Computed values

SrCaF4 (R-3m) was studied in HSE06@PBE, where its calculated smallest direct gap equals 9.346 eV.
ZrGeTe4 (Cmc21) was studied in PBE0@PBE, where its calculated smallest direct gap equals 1.362 eV.
Within revTPSS, trigonal InBN2 (P3m1, trigonal) is found to have a calculated smallest direct gap of 0.763 eV.
Within r2SCANh, monoclinic BiMnS3 (bismuth manganese sulfide) (C2/m, monoclinic) is found to have a calculated smallest direct gap of 1.199 eV and a largest spin moment on one atom of 3.294 μB.
Within HSE06@PBE, rhombohedral InB2P3 (R3, rhombohedral) is found to have a calculated smallest direct gap of 1.437 eV.
Within HSE06@PBE, monoclinic Al3In2PAs4 (Cm, monoclinic) is found to have a calculated smallest direct gap of 1.776 eV.
A freestanding sheet of ZnCl2 (zinc chloride) (lattice fixed to that of NiCl2) was studied in HSEsol, where its calculated smallest direct gap equals 6.277 eV.
monoclinic WMoO4 (tungsten molybdenum oxide) (Cm, monoclinic) (P = 1 GPa) was studied in HSE06@PBE, where its calculated smallest direct gap equals 2.129 eV.
Within r2SCAN0, orthorhombic perovskite TiCaO3 (-1% [001] uniaxial strain) is found to have a calculated smallest direct gap of 4.975 eV. When unstrained TiCaO3 (orthorhombic perovskite, Pnma) is measured, the smallest direct gap is 3.5 eV (Gamma-Gamma, approximate).
monoclinic Mg2GeSiN4 (Pc, monoclinic) was studied in HSEsol, where its calculated smallest direct gap equals 5.062 eV.
monoclinic CdLi2GeO4 (C2/m, monoclinic) (lattice fixed to that of Li2ZnGeO4) was studied in PBEsol+D3(BJ), where its calculated smallest direct gap equals 2.472 eV.
4H-SiC (P63mc, hexagonal) (+1.5% biaxial (0001) strain at constant perpendicular cell length) was studied in DFT (LDA), where its calculated smallest direct gap equals 3.317 eV. In the lab, unstrained SiC (3C, F-43m) shows a smallest direct gap of 6.0 eV (298 K).
Within GW (G0W0@PBE), cubic NaTaO3 (Pm-3m) is found to have a calculated smallest direct gap of 4.240 eV. Experiment gives NaTaO3 (perovskite, Pnma) a band gap of 4.0 eV (powder, solid-state synthesis at 850 °C).
rhombohedral PbCdSSe (R3m, rhombohedral) (biaxially strained by +0.5% in the (11-20) plane) was studied in PBE0@PBE, where its calculated smallest direct gap equals 1.932 eV.
monoclinic InGaAlP3 (indium gallium aluminum phosphide) (Cm, monoclinic) (biaxially strained by -0.8% in the (100) plane) was studied in PBE0@PBE, where its calculated smallest direct gap equals 2.971 eV.
tetragonal GaAl4P5 (gallium aluminum phosphide) (I-4m2, tetragonal) was studied in LAK, where its calculated smallest direct gap equals 2.442 eV.